Computed values

At the DFT-PBEsol level, Au2PbGa2 (P63/mmc, no. 194) (remark: doubtful) shows an elastic Debye temperature θ_D of 148.5 K. At the DFT-PBEsol level, MgIr2Ge2 (Pmmn, no. 59) shows an elastic Debye temperature θ_D of 294.4 K.